At the r²SCAN level, AgLi₄I₅ (space group R3̄m, rhombohedral) shows a m_e* of 0.66 mₑ.

At the GLLB-SC level, Na2PdC2 (space group P-3m1) (+2.4% biaxial strain in the (0001) plane) shows a m_e* of 0.31 mₑ.

At the rSCAN level, Li2GaAlO4 (space group C2/m) shows a m_e* of 0.49 mₑ.

At the GGA-PBE level, Rb₃PBr₆ (space group Fm3̄m, cubic) shows a m_e* of 0.51 mₑ.

According to r²SCAN, Nb₂TaAsO₁₀ (space group Pm, monoclinic) (at 8 GPa) has a m_e* of 0.71 mₑ.

At the DFT-LDA level, AlInS₃ (space group P6₃/mmc, hexagonal) shows a m_e* of 0.14 mₑ.

According to GGA-PBE, AgScRb₂Br₆ (space group Fm3̄m, cubic) (+4.5% biaxial strain in the (111) plane) has a m_e* of 0.54 mₑ.

At the r2SCAN+SOC level, WSnO₅ (space group Pmc2₁, orthorhombic) (+1% uniaxial strain along [001]) shows a m_e* of 1.24 mₑ.

At the DFT-LDA level, a two-dimensional structure of GeS (+2.4% biaxial strain in its plane) shows a m_e* of 0.53 mₑ.

According to r²SCAN, WSSe (space group P-6m2) (-1% biaxial strain in the (0001) plane) has a m_e* of 0.44 mₑ.

At the r²SCAN level, ordered Ga₀.₇₅Al₀.₂₅N (space group Pm, monoclinic) shows a m_e* of 0.22 mₑ.

At the rVV10 level, Ti₂PbSiO₈ (space group P3m1, trigonal) shows a m_e* of 0.78 mₑ.